Calculated properties

With DFT-HSE06, we obtain for interstitial Zr in monoclinic ZrO2 (P21/c) (charge -1, spin 1/2, about C1 symmetry, nucleus: Zr with 7 O at 2.14 to 2.31 Å and 1 Zr at 2.67 Å, with the most spin) (remark: hardly checked against measurements for such a metal; much of the isotropic part may be the PAW potential's error; the isotropic part is numerically unsure by about 3 MHz; the orbital term is left out, and may be large; the isotropic part lacks core polarization) a zirconium-91 principal hyperfine coupling (smallest in magnitude) of -0.05 MHz, a ⁹¹Zr principal hyperfine coupling constant of intermediate magnitude of 12.7 MHz and a zirconium-91 principal hyperfine coupling (largest in magnitude) of -39.0 MHz.